amorphous SiO2 surface carrying 4.1 × 10¹⁴ OH/cm², band of the Si-O stretch of O bonded to Ru and Si (mixed with the Si-O stretch of OH bonded to Si; one mode per cell) at the reacting site before the step O-H* + O-Ru(EtCp)* → (O)2Ru* + EtCpH (earlier: Ru(EtCp)(dmpd) binds at O-H and loses dmpd as Hdmpd; dmpd = 2,4-dimethylpentadienyl), A_cell = 1.5 nm² by rev-vdW-DF2 (remark: such values missed their lab check in r2SCAN+rVV10; one small patch, and a learned potential made the glass) => harmonic wavenumber 974 cm-1
rutile GeO2 (P42/mnm) with a 4.17% Mo fraction on the Ge sublattice (1.5×10²¹ cm⁻³), neutral dopants in a periodic supercell, undoped r2SCAN lattice parameters, without SOC by TASK on r2SCAN geometries (remark: not checked against measurements) => calculated mean energy of the second-lowest majority-spin Mo d level in the gap (above the valence band edge) 2.26 eV, calculated bottom of the second-lowest majority-spin Mo d level in the gap (above the valence band edge) 2.24 eV, calculated top of the second-lowest majority-spin Mo d level in the gap (above the valence band edge) 2.29 eV, filling of the second-lowest majority-spin Mo d level in the gap 100 %, share on Mo of the second-lowest majority-spin Mo d level in the gap 70 %
TiC in Fm-3m, Sc migration by the vacancy mechanism, on Ti's site, paired with a vacancy of Ti by optB86b-vdW on r2SCAN geometries (remark: not checked against measurements; an upper bound; a lower path may be missing; activation energies built on it missed their lab check) => migration barrier (in all three dimensions) 6.01 eV, top of the highest hop in which the guest moves (above the lowest guest-vacancy pair) 3.79 eV
gaseous NbO(OH)(OiPr)2⁺, doublet, cation of: hydroxodiisopropoxooxoniobium by ωB97X-D3(BJ) => shortest Nb-O distance (center to ligand) 1.685 Å, longest Nb-O distance (center to ligand) 2.094 Å, smallest O-Nb-O angle 102 degrees, largest O-Nb-O angle 113 degrees
the reaction IrCp(CO)2* → IrCp(CO)* + CO* on Ir(100) by harmonic transition-state theory on r2SCAN+rVV10//rev-vdW-DF2 (remark: the same calculation in rev-vdW-DF2 missed its lab check on barriers; an adsorbate's ring lies on the surface, and has nearly left its metal; it probably has a faster way to split; no saddle, as the path falls straight to the products) => log10 of the forward rate constant in s⁻¹ (200 °C) 12.1, log10 of the forward rate constant in s⁻¹ (300 °C) 12.2, log10 of the forward rate constant in s⁻¹ (400 °C) 12.3, log10 of the backward rate constant in s⁻¹ (300 °C, per site at unit coverages) 7.6
[Ti(C4H5O6)(OH)2(H2O)2]⁺(aq), distorted octahedral, singlet, ligand bound by 1 alcohol O and 1 alcohol OH, protonated at carboxyl O ×2 and coordinated alcohol O; ligand, in any protonation state: L-tartrate by B3LYP-D4/C-PCM with no outer waters => highest harmonic wavenumber 3812 cm-1
Co_6 cluster on the bare (0001) surface of hexagonal La2O3, prior to any reaction with the substrate by HSE06+D3(BJ)//r2SCAN+rVV10 (remark: the same calculation in r2SCAN+rVV10 missed its lab check) => energy of the heaped or upright form less the flat-lying form 0.63 eV
a-In–Ga–Zn–O with cation ratio In:Ga:Zn = 2:1:3, mean spectrum of 8 random O atoms, defect-free, melt-quenched sample 4, broadened by 1 eV, energy scale aligned to the experimental peak of ZnO by r2SCAN with half a core hole (remark: such values missed their lab check; a learned potential made the glass) => onset of the O K-edge absorption (where the cross-section reaches 0.25 Mb) 531.47 eV, centroid of the O K-edge absorption (over 528 to 548 eV) 538.54 eV, peak energy of the O K-edge absorption (1st of 3 peaks) 533.3 eV, peak energy of the O K-edge absorption (2nd of 3 peaks) 535.0 eV, peak energy of the O K-edge absorption (3rd of 3 peaks) 537.5 eV
beta-gallia, complex formed by a S substitutional on O and an O monovacancy (SO–VO), lowest-energy structure on the migration pathway by HSE06 (remark: a rival form or path lies close; not checked against measurements) => lowest principal value of the elastic dipole (positive if it expands the crystal) (charge 0) 1.3 eV, middle principal value of the elastic dipole (positive if it expands the crystal) (charge 0) 7.7 eV, highest principal value of the elastic dipole (positive if it expands the crystal) (charge 0) 14.7 eV
sinoite (disilicon dinitride oxide), vanadium substitutional on Si, charge -2, spin 3/2, about C1 symmetry, nucleus: Si with 1 O at 1.64 Å and 3 N at 1.65 to 1.75 Å, 3.06 Å from the atom with the most spin by PBEsol on HSE06 geometries (remark: the isotropic part lacks core polarization) => isotropic ²⁹Si hyperfine coupling a -9.61 MHz, axial ²⁹Si hyperfine coupling b (A∥ = a + 2b) -0.50 MHz
otherwise H-terminated Si(001)-2×1, band of the antisymmetric Ge-H stretch of GeH2 bonded to two Ge (one mode per cell) at the reacting site after the step Ge2H6(g) → Ge2H5* + H* (at the two atoms of one dimer (bare Ge and bare Ge)), A_cell = 2.4 nm² by PBEsol (remark: the product may have lower forms) => mean length of the stretching bonds 1.540 Å
O vacancy in the interfacial region of orthorhombic Hf0.5Zr0.5O2(100) on amorphous Al2O3, 3-coordinated site (all Al) in amorphous Al2O3, 1.3 Å away from interface 1 by HSE06 (remark: one site in one model) => net spin moment (charge state +2) 0.00 μB, shortest distance across the vacancy, Al-Al (charge state +2) 3.19 Å